Simulation summary

rSCAN gives Al4NPAs2 (space group Pm) (remark: doubtful: it includes the strain energy of another functional's geometry) an energy of formation of -0.71 eV per atom.